At the r²SCAN+rVV10 level, an isolated GaN(10-10) slab of 6 cation planes built from the P6_3mc wurtzite phase (2×1 cell, with 1 NH3 taken up on each face per 33 Å² cell) (remark: not checked against measurements) shows a surface stress along the cell's 6.37 Å edge (positive if tensile) of -0.97 N/m, a surface stress perpendicular to the cell's 6.37 Å edge (positive if tensile) of -0.62 N/m and a magnitude of the shear surface stress along the cell's 6.37 Å edge of 0.00 N/m.